First-principles data

Ni$_4$Pd$_6$H (#65) / r2SCAN / formation energy 0.02 eV/atom
CuNbO2(CO3) (Pccn) / r2SCAN+rVV10 / formation energy -1.87 eV/atom
MgZnBeS3 (Pca21) / r2SCAN+rVV10 / formation energy -1.26 eV/atom
La$_2$Mo$_2$Te$_5$ (#51) / r2SCAN+rVV10 / formation energy -1.06 eV/atom
LaFe$_3$O$_6$ (#5) / r2SCAN / formation energy -2.12 eV/atom
MoGe$_3$P$_5$ (#2) / r2SCAN+rVV10 / formation energy -0.15 eV/atom
Li9Al13Cr6O30 (P2/m) / r2SCAN+U / formation energy -2.80 eV/atom
Hf2B (I4/mcm) / r2SCAN / formation energy -0.34 eV/atom
ScVGe (#129) / r2SCAN / formation energy -0.69 eV/atom
Fe$_3$Pt$_4$Cu (#123) / r2SCAN / formation energy -0.32 eV/atom
Rb$_2$PdCr$_2$Te$_4$ (#69) / HSEsol / formation energy -0.76 eV/atom
YMo$_5$ (#191) / r2SCAN / formation energy 0.26 eV/atom